r2SCAN+U predicts that Na2SrNpBr8 (P2/m) has a Np spin moment magnitude (with SOC) of 2.84 μ_B.
r2SCAN+U gives AcPuO4(OH)2 (P-1) a Pu spin moment magnitude (with SOC) of 0.95 μ_B.